| crystal | case | theory | remark | E$_t$ − E$_v$ (+2/+1), ZnO [eV] |
|---|---|---|---|---|
| an O vacancy near the interface of amorphous Al2O3 on ZnO(11-20) | 2.1 Å into the amorphous Al2O3 from interface 1, at a site bonded to 3 Al | HISS | one site in one model; one charge is only metastable; not converged with the cell's size; a charge may be bound only by the small cell; a lower structure may be missing; the same calculation in HSE06 missed its lab check | 5.07 |